At the SevenNet-l3i5 (machine-learned potential) level, Sr2SnO2Se2 (C2/m) shows an E_f of -1.8 eV/atom.